First-principles data

Calculations on rhombohedral PbTa₄O₁₁ [R32, rhombohedral] with r²SCAN yield a rms displacement along one axis at 298 K (Pb) of 0.104 Å, a rms displacement along one axis at 298 K (Ta) of 0.067 Å and a rms displacement along one axis at 298 K (O) of 0.084 Å. Calculations on hexagonal Sc₆NiTe₂ [P-62m, hexagonal] with r²SCAN yield a rms displacement along one axis at 298 K (Sc) of 0.097 Å, a rms displacement along one axis at 298 K (Ni) of 0.148 Å and a rms displacement along one axis at 298 K (Te) of 0.082 Å. Calculations on Ni2FeSbO6 [R3] with r2SCAN+U yield a rms displacement along one axis at 298 K (Ni) of 0.063 Å, a rms displacement along one axis at 298 K (Fe) of 0.062 Å, a rms displacement along one axis at 298 K (Sb) of 0.051 Å and a rms displacement along one axis at 298 K (O) of 0.069 Å. With r2SCAN+rVV10, we obtain for monoclinic K₂Mg₃Cl₈ [C2/m, monoclinic] a rms displacement along one axis at 298 K (K) of 0.156 Å, a rms displacement along one axis at 298 K (Mg) of 0.131 Å and a rms displacement along one axis at 298 K (Cl) of 0.140 Å. With r²SCAN, we obtain for tetragonal HfTiSnO₆ [P4₂nm, tetragonal] a rms displacement along one axis at 298 K (Hf) of 0.063 Å, a rms displacement along one axis at 298 K (Ti) of 0.066 Å, a rms displacement along one axis at 298 K (Sn) of 0.056 Å and a rms displacement along one axis at 298 K (O) of 0.073 Å. Calculations on trigonal Y₆MnSn₂S₁₄ [P3, trigonal] with r²SCAN yield a rms displacement along one axis at 298 K (Y) of 0.098 Å, a rms displacement along one axis at 298 K (Mn) of 0.104 Å, a rms displacement along one axis at 298 K (Sn) of 0.093 Å and a rms displacement along one axis at 298 K (S) of 0.096 Å. With r²SCAN, we obtain for orthorhombic CaAu₂ [Imma, orthorhombic] a rms displacement along one axis at 298 K (Ca) of 0.126 Å and a rms displacement along one axis at 298 K (Au) of 0.137 Å. With r2SCAN+U, we obtain for Sr3Fe2(SeO3)6 [R-3c] a rms displacement along one axis at 298 K (Sr) of 0.097 Å, a rms displacement along one axis at 298 K (Fe) of 0.085 Å, a rms displacement along one axis at 298 K (Se) of 0.092 Å and a rms displacement along one axis at 298 K (O) of 0.110 Å. Calculations on hexagonal BaPd₅ [P6/mmm, hexagonal] with r²SCAN yield a rms displacement along one axis at 298 K (Ba) of 0.105 Å and a rms displacement along one axis at 298 K (Pd) of 0.095 Å. With r²SCAN, we obtain for cubic HgIr₂S₄ [Fd-3m, cubic] a rms displacement along one axis at 298 K (Hg) of 0.105 Å, a rms displacement along one axis at 298 K (Ir) of 0.060 Å and a rms displacement along one axis at 298 K (S) of 0.071 Å. Calculations on C15 TiCo₂ with r²SCAN yield a rms displacement along one axis at 298 K (Ti) of 0.089 Å and a rms displacement along one axis at 298 K (Co) of 0.071 Å. Calculations on monoclinic NdTm₃S₆ [P2₁/m, monoclinic] with r²SCAN yield a rms displacement along one axis at 298 K (Nd) of 0.079 Å, a rms displacement along one axis at 298 K (Tm) of 0.083 Å and a rms displacement along one axis at 298 K (S) of 0.084 Å. Calculations on orthorhombic ScCoSi [Pnma, orthorhombic] with r²SCAN yield a rms displacement along one axis at 298 K (Sc) of 0.070 Å, a rms displacement along one axis at 298 K (Co) of 0.065 Å and a rms displacement along one axis at 298 K (Si) of 0.068 Å. Calculations on monoclinic TbCuS₂ [P2₁/c, monoclinic] with r²SCAN yield a rms displacement along one axis at 298 K (Tb) of 0.082 Å, a rms displacement along one axis at 298 K (Cu) of 0.116 Å and a rms displacement along one axis at 298 K (S) of 0.083 Å. With r²SCAN, we obtain for trigonal AgPtIrO₆ [P-31c, trigonal] a rms displacement along one axis at 298 K (Ag) of 0.087 Å, a rms displacement along one axis at 298 K (Pt) of 0.074 Å, a rms displacement along one axis at 298 K (Ir) of 0.074 Å and a rms displacement along one axis at 298 K (O) of 0.093 Å. Calculations on LiMnF4 [P21/c] with r2SCAN+U yield a rms displacement along one axis at 298 K (Li) of 0.135 Å, a rms displacement along one axis at 298 K (Mn) of 0.081 Å and a rms displacement along one axis at 298 K (F) of 0.110 Å. With r2SCAN+U, we obtain for rhombohedral Sc₃VO₆ [R-3, rhombohedral] a rms displacement along one axis at 298 K (Sc) of 0.064 Å, a rms displacement along one axis at 298 K (V) of 0.060 Å and a rms displacement along one axis at 298 K (O) of 0.076 Å. With r²SCAN, we obtain for tetragonal Ta₂RuPtSn₂ [I-42d, tetragonal] a rms displacement along one axis at 298 K (Ta) of 0.058 Å, a rms displacement along one axis at 298 K (Ru) of 0.057 Å, a rms displacement along one axis at 298 K (Pt) of 0.060 Å and a rms displacement along one axis at 298 K (Sn) of 0.064 Å. Calculations on orthorhombic Cd₂BeO₃ [Cmc2₁, orthorhombic] with r²SCAN yield a rms displacement along one axis at 298 K (Cd) of 0.097 Å, a rms displacement along one axis at 298 K (Be) of 0.082 Å and a rms displacement along one axis at 298 K (O) of 0.092 Å. Calculations on rhombohedral Sc₂AlVO₆ [R3, rhombohedral] with r2SCAN+U yield a rms displacement along one axis at 298 K (Sc) of 0.066 Å, a rms displacement along one axis at 298 K (Al) of 0.063 Å, a rms displacement along one axis at 298 K (V) of 0.059 Å and a rms displacement along one axis at 298 K (O) of 0.072 Å. With r2SCAN+rVV10, we obtain for monoclinic tritin tetroxide [P2₁/c, monoclinic] a rms displacement along one axis at 298 K (Sn) of 0.084 Å and a rms displacement along one axis at 298 K (O) of 0.096 Å. With r2SCAN+U, we obtain for triclinic CoCrF₆ [P-1, triclinic] a rms displacement along one axis at 298 K (Co) of 0.072 Å, a rms displacement along one axis at 298 K (Cr) of 0.071 Å and a rms displacement along one axis at 298 K (F) of 0.100 Å. With r²SCAN, we obtain for monoclinic strontium orthotitanate [P2₁/c, monoclinic] a rms displacement along one axis at 298 K (Sr) of 0.089 Å, a rms displacement along one axis at 298 K (Ti) of 0.073 Å and a rms displacement along one axis at 298 K (O) of 0.105 Å. With r2SCAN+rVV10, we obtain for trigonal indium(I) sulfide [P31m, trigonal] a rms displacement along one axis at 298 K (In) of 0.155 Å and a rms displacement along one axis at 298 K (S) of 0.141 Å. With r2SCAN+rVV10, we obtain for Ba5CrN5 [C2/m] a rms displacement along one axis at 298 K (Ba) of 0.101 Å, a rms displacement along one axis at 298 K (Cr) of 0.085 Å and a rms displacement along one axis at 298 K (N) of 0.111 Å. Calculations on tetragonal SrMnAsF [P4/nmm, tetragonal] with r²SCAN yield a rms displacement along one axis at 298 K (Sr) of 0.092 Å, a rms displacement along one axis at 298 K (Mn) of 0.091 Å, a rms displacement along one axis at 298 K (As) of 0.088 Å and a rms displacement along one axis at 298 K (F) of 0.101 Å. Calculations on cubic LaCu₃Rh₄O₁₂ [Im-3, cubic] with r²SCAN yield a rms displacement along one axis at 298 K (La) of 0.067 Å, a rms displacement along one axis at 298 K (Cu) of 0.060 Å, a rms displacement along one axis at 298 K (Rh) of 0.052 Å and a rms displacement along one axis at 298 K (O) of 0.085 Å. With r²SCAN, we obtain for rhombohedral thorium nitride fluoride [R-3m, rhombohedral] a rms displacement along one axis at 298 K (Th) of 0.058 Å, a rms displacement along one axis at 298 K (N) of 0.073 Å and a rms displacement along one axis at 298 K (F) of 0.093 Å. Calculations on rhombohedral calcium manganate [R-3, rhombohedral] with r2SCAN+U yield a rms displacement along one axis at 298 K (Ca) of 0.084 Å, a rms displacement along one axis at 298 K (Mn) of 0.061 Å and a rms displacement along one axis at 298 K (O) of 0.083 Å. Calculations on aragonite-type lanthanum borate with r²SCAN yield a rms displacement along one axis at 298 K (La) of 0.071 Å, a rms displacement along one axis at 298 K (B) of 0.076 Å and a rms displacement along one axis at 298 K (O) of 0.091 Å. With r²SCAN, we obtain for orthorhombic LaTa₃O₉ [Pnma, orthorhombic] a rms displacement along one axis at 298 K (La) of 0.080 Å, a rms displacement along one axis at 298 K (Ta) of 0.061 Å and a rms displacement along one axis at 298 K (O) of 0.081 Å. With r²SCAN, we obtain for orthorhombic YCuHfS₄ [Imma, orthorhombic] a rms displacement along one axis at 298 K (Y) of 0.094 Å, a rms displacement along one axis at 298 K (Cu) of 0.122 Å, a rms displacement along one axis at 298 K (Hf) of 0.085 Å and a rms displacement along one axis at 298 K (S) of 0.088 Å.